Simulation summary

RePt3SSe7 (space group P3m1) | LDA (VWN) | computed band gap 0.0 eV
AlInBN₃ (space group P3m1) | HSEsol | computed band gap 2.2 eV
Er3Ni2GeP (space group Pbcm) | PBE | V/N 18 Å³ per atom
BaHfH6 (space group R-3m) | AM05 (remark: doubtful: it includes the strain energy of another functional's geometry) | formation energy from the elements -0.3 eV/atom
Cd₂SSe (space group P3m1), +3% (112̄0) biaxial strain, out-of-plane dimension fixed | HSE06 | computed minimum direct band gap 1.214 eV
willemite-II Si3N4 (space group I-43d), -1% biaxial strain in the (111) plane | HSE06@PBE | computed band gap 5.5 eV; vs experimental value: unstrained Si3N4 (amorphous): band gap = 5.0 eV (stoichiometric)
Ni₂Pt₂GeSi₃ (space group Pm), +2% equibiaxial strain in (010) | PBE | average DOS within approximately ±0.2 eV of the Fermi level 0.367 states/eV per atom | strain energy per atom 6.299 meV/atom | average of the two in-plane principal stresses (tension taken as positive) 3.597 GPa
PbSi₄CGe₄ (space group R3m) | rev-vdW-DF2 | average DOS within approximately ±0.2 eV of the Fermi level 0.236 states/eV per atom
RuCo5Ni (space group Cm), +2.4% uniaxial strain along [010] | PET-OMat-S (machine-learned potential) | V/N 11 Å³ per atom
W₄TaCN₄ (space group P6̄m2), +2% equibiaxial strain in (0001) | PET-OMAD-S (machine-learned potential) | V/N 11 Å³ per atom
wolframite-type ScTaO4 (space group P2/c) | r²SCAN+D3(BJ) | computed minimum direct band gap 4.705 eV
Nb8CN7 (space group C2/m), +1% uniaxial strain along [100] | PET-OMAD-S (machine-learned potential) | strain energy per atom 1.309 meV/atom | σ_uniaxial (tensile > 0) 3.984 GPa